Computed values

Crystal	System	Method	Remark	Result
argutite (germanium oxide)	complex formed by an aluminum substitutional on germanium and an arsenic substitutional on germanium, charge 0, atom: Al with 6 O at 1.87 to 1.91 Å, part of the defect	PBEsol ΔSCF on r2SCAN geometries	such values missed their lab check, which had only other elements	ΔEB(Al 2p) relative to Al_Ge (q = -1) 0.47 eV
a-HfO₂-coated a-Al₂O₃	Al atom (bonded to 3 O at 1.78 to 1.83 Å and 1 Al at 2.66 Å; 1.5 Å from the defect's centre; 4.7 Å into the amorphous Al2O3 from the interface) at an O vacancy (charge 0; 5.1 Å into the amorphous Al2O3 from the interface) in a stack	HSE06 ΔSCF	atoms' shifts narrowly missed their lab check; one small model of the interface; the frozen core made Al's shifts 12% off in test molecules	Al 2p core-level shift relative to the same atom in the defect-free structure -0.93 eV
Al₂O₃ on (0001) Al₀.₂₅Ga₀.₇₅N	Al atom (bonded to 3 N at 1.80 to 1.82 Å; 2.4 Å from the defect's centre; 3.3 Å into the Al0.25Ga0.75N from the interface at the Ga face (0001) of Al0.25Ga0.75N) at an N vacancy (charge +3; 4.0 Å into the Al0.25Ga0.75N from the interface at the Ga face (0001) of Al0.25Ga0.75N) in a stack	r2SCAN ΔSCF on HSE06 geometries	atoms' shifts narrowly missed their lab check; one small model of the interface; the glass has partly ordered; the frozen core made Al's shifts 12% off in test molecules	shift in the aluminum 2p core-electron binding energy from its mean inside the pristine Al₀.₂₅Ga₀.₇₅N 1.83 eV
amorphous Al2O3 on amorphous SiO2	Al atom (bonded to 4 O at 1.75 to 1.91 Å; 3.1 Å from the defect's centre; 1.8 Å into the amorphous Al2O3 from the interface) at an O vacancy with added 2 H (charge +4; 2.0 Å into the amorphous Al2O3 from the interface) in a stack	HSE06 ΔSCF	atoms' shifts narrowly missed their lab check; one small model of the interface; includes a wider rearrangement of the stack; an unsure alignment; atoms move off their sites; the passivant doesn't stay bonded at the defect; the frozen core made Al's shifts 12% off in test molecules	Al 2p core-level shift relative to the same atom in the defect-free structure 3.63 eV